DFT results

LaZnIn2 [Cmcm, #63] was studied in r2SCAN, where its calculated Eg equals 0.00 eV.

K2Na4Be2O5 [P42/mnm, #136] was studied in HSE06, where its calculated Eg equals 4.14 eV.

HfRh6SiP3 [P-6, #174] was studied in r2SCAN, where its calculated Eg equals 0.00 eV.

Within HSE06, KYVCl6 [P-31c, #163] is found to have a calculated Eg of 4.16 eV.